Calculated properties

When Pd5GaP in P4/mmm (r2SCAN structure) is calculated with HSE06 (remark: the lattice has imaginary phonons at 295 K in one or more functionals), the product ρλ of resistivity and mean free path (constant mean free path, along a) is 44.1 ×10⁻¹⁶ Ω m², the product ρλ of resistivity and mean free path (constant mean free path, along c) is 31.4 ×10⁻¹⁶ Ω m² and the product ρλ of resistivity and mean free path (constant mean free path, from the conductivity's mean over directions) is 38.8 ×10⁻¹⁶ Ω m².